LuScB2O6 (space group R-3) (fixed LuAlB2O6 cell) was studied in PBEsol (remark: without LO-TO splitting), where its top optical phonon equals 1333 cm⁻¹.

Within r2SCAN+D4, Zn2CdTeO6 (space group R3) (remark: doubtful) is found to have a hole mass (harmonic mean over directions) of 1.942 m_e.

Sc2InN3 (space group P-3m1) ((0001) plane strained biaxially by -2.4%) was studied in LAK, where its calculated smallest direct gap equals 2.489 eV.

Within PBEsol, MgGa2SnN4 (space group I-42m) (remark: without LO-TO splitting) is found to have a top optical phonon of 648 cm⁻¹.

Within r2SCAN+rVV10, Sc2TiZn (space group P4/mmm) is found to have a density of states within about 0.2 eV of the Fermi level of 0.876 states/eV per atom and a mean Fermi velocity of 2.355 10⁵ m/s.

Within r2SCAN, HfMo3C2N2 (space group P-3m1) is found to have a density of states within about 0.2 eV of the Fermi level of 0.248 states/eV per atom.

Within PBEsol, CSi7 (space group Cm) is found to have a volume of 17.2 Å³ per atom.

KGaTe2 (space group I-42d) was studied in r2SCAN (remark: without LO-TO splitting), where its top optical phonon equals 212 cm⁻¹.

Mg4IrCu (space group I422) (under 7.5 GPa) was studied in vdW-DF3-opt2, where its volume equals 16.5 Å³ per atom.

Within r2SCAN, Au2ZnGeTe4 (space group I-42m) is found to have a volume of 30.1 Å³ per atom.

Within vdW-DF, L21 NbFe2Al ((110) plane strained biaxially by +1%) is found to have a volume of 13.6 Å³ per atom.

GaAlNP (space group R3m) ((0001) plane strained biaxially by +0.5%) was studied in r2SCAN, where its strain normal to the (0001) plane equals -0.216 %.